First-principles data

Within vdW-DF-cx, Ir_{W} in ReO3-type WO3 (on 1 of 8 sublattice sites) (remark: doubtful: the moment doesn't fit the electron count, so bands are partly filled on this k-mesh) is found to have a total magnetization of the cell of 2.333 μ_B and a largest atomic spin magnetic moment of 0.852 μ_B. Within r²SCAN, the (0001) surface of U2N3 (space group P-3m1) (5.7 Å film) is found to have a work function of 4.02 eV. Within HSE06+D3, ZnS2C2O6F6 (space group R-3) is found to have a volume of 13.0 Å³/atom. Fe_{Ni} in CuAl2-type Ta2Ni (space group I4/mcm) (on 1 of 8 sublattice sites) was studied in r²SCAN, where its DOS near EF (about ±0.4 eV) equals 0.862 states/eV per atom. Hf3Zr3CN3 (space group P1) was studied in HSE, where its DOS near EF (about ±0.4 eV) equals 0.396 states/eV per atom. Within PET-OMAD-S (machine-learned potential), La2Pt2Au (space group P4/mbm) is found to have a lowest ω_opt(Γ) (< 0 if imaginary) of 14.72 1/cm. K2Rb3AuO2Te (space group Pmm2) was studied in MACE-MPA-0 (machine-learned potential), where its volume equals 32.9 Å³/atom. Within GGA-PBEsol, Fe_{Rh} in ScHfRhZn (space group F-43m) (on 1 of 8 sublattice sites) is found to have a DOS near EF (about ±0.4 eV) of 0.676 states/eV per atom. Hg_{Zn} in NaZnAsO4 (space group I-4) (on 1 of 5 sublattice sites) was studied in RS-DDH, where its theoretical maximum gap around the Fermi energy equals 5.766 eV and its theoretical energy gap between occupied and unoccupied states equals 5.766 eV. Sr2CdAg4Ga3 (space group P-4m2) was studied in GGA-PBEsol, where its volume equals 21.9 Å³/atom. CuGeP2 (space group I-42d) was studied in BEEF-vdW (remark: doubtful: it includes the strain energy of another functional's geometry), where its formation energy from the elements equals -0.02 eV per atom. Within BLYP, Lu substituting for Sr in SrCuSb (space group P63/mmc) (25% Lu) is found to have a DOS near EF (about ±0.4 eV) of 0.302 states/eV per atom.